Computed values

When the (100) face of ordered Ga0.2Al0.8As (I-4m2) (4.0 Å film) is calculated with vdW-DF3-opt2, the IP is 5.71 eV.
When the (11-20) face of K1 Sb1 Zn1 (P-6m2) (6.7 Å film) is calculated with optPBE-vdW, the IP is 3.91 eV.
When the (100) surface of KPdH (Cmcm) (13.6 Å film) is calculated with r²SCAN, the IP is 3.07 eV.
As measured, Hg1 S1 (phase not stated) has an ionisation energy of 5.9 eV (photoelectric threshold). We ran GGA-PBEsol on the (100) face of Hg1 S1 (P42/mnm) (14.3 Å film) and found that its IP is 5.47 eV.
When the (100) face of ordered Ge0.25Si0.75 (Pmmn) (11.7 Å film, hydrogen-capped) is calculated with vdW-DF-C09, the IP is 4.58 eV.
We ran r²SCAN on the (101) face of Pt1 Te1 (P42/mmc) (10.2 Å film) and found that its IP is 5.06 eV.
We ran BEEF-vdW on the (11-20) surface of Ba2AuO2I (R-3m) (10.8 Å film) and found that its IP is 4.21 eV.
When the (101) face of O5 S2 Ti2 Y2 (I4/mmm) (11.1 Å film) is calculated with GGA-PBEsol, the IP is 4.87 eV.
We ran GGA-PBEsol on the (11-20) face of Hg1 S2 Sn1 (R-3m) (3.6 Å film) and found that its IP is 5.14 eV.
We ran HISS+SOC on the (110) face of Ba2 Nb2 O7 (C2/m) (6.2 Å film) and found that its IP is 7.71 eV.
We ran BEEF-vdW on a 2D form of Ge1 Te4 Ti1 (Cmc21) (2 layers) and found that its IP is 4.79 eV.
When the (100) face of ordered In0.25Ga0.25Al0.5P (I-42m) (13.9 Å film) is calculated with optB88-vdW, the IP is 5.57 eV.
When the (10-11) face of Ca1 O3 Ti1 (R-3) (17.4 Å film) is calculated with LDA, the IP is 5.20 eV.
When the (101) face of N2 Te1 U2 (I4/mmm) (7.3 Å film) is calculated with HSE, the IP is 3.13 eV.
When the (110) face of ordered Cs0.2Rb0.8Br (I4/mmm) (13.9 Å film) is calculated with SCAN+rVV10, the IP is 5.99 eV.
When the (001) face of Se4 Sn3 (C2/m) (6.2 Å film) is calculated with vdW-DF2, the IP is 4.86 eV.